compound & symmetry & case & method & remark & result & observed \\
\hline
WMoSe4 & Pmmn & - & PBE+D3(BJ) & - & atomic volume 19.8 Å³ per atom & - \\
Pt3PdSi4 & Pm & - & PBEsol & - & DOS near EF (about ±0.4 eV) 0.244 states/eV per atom & - \\
Ta2ReRu & Fm-3m & (110) surface, 6.8 Å film & PBEsol & - & calculated energy gap 0.00 eV & - \\
ordered SnSi0.5Ge1.5N4 & Pm & - & PBEsol & - & theoretical density 5.348 g/cm³; mean nearest-neighbor separation 1.837 Å; a-axis lattice constant 8.120 Å; unit-cell parameter b 3.159 Å; c-axis lattice parameter 8.127 Å; cell angle beta (conventional cell) 117.5 deg & - \\
Hg3Zn2CdS3Se3 & P31m & (10-10) surface, 6.2 Å film & LDA & doubtful: it includes the strain energy of another functional's geometry & surface energy σ 0.47 J/m^2 & - \\
HfTi4N5 & Immm & (001) surface, 7.6 Å film & r2SCAN+rVV10 & - & DOS near EF (about ±0.2 eV) 0.494 states/eV per atom & - \\
Ca2AsH & P4/mmm & - & PBEsol & - & a-axis lattice constant 4.702 Å; c-axis lattice parameter 3.845 Å & - \\
Sn2SSe & Pmc21 & sheet, 1 layer & HSE06@PBE & - & CBM depth below vacuum 3.02 eV & - \\
Ge5Si3 & P1 & In substituting for Si (site 3 of 3), 1 in 12 & PBEsol & - & a-axis lattice constant 3.981 Å; unit-cell parameter b 6.857 Å; c-axis lattice parameter 6.882 Å; mean dopant–neighbour distance over the 4 closest atoms 2.560 Å; ΔV_atom/V_atom 1.675 % & - \\
SrNbO3 & C2/m & F-on-O substitution (FO) (4-fold site), sublattice concentration 1/18 & SevenNet-0 (machine-learned potential) & - & energy of substitution 0.88 eV & - \\
rutile-type ZrO2 (100) surface & - & 4.9-Å-thick slab & HSE06@PBE & - & CBM depth below vacuum 2.77 eV & ZrO2 (phase not stated): electron affinity = 2.07 eV \\
Mn3Ir (0001) surface & P63/mmc & 8.0-Å-thick slab & PBEsol & doubtful & surface energy σ 3.05 J/m^2 & - \\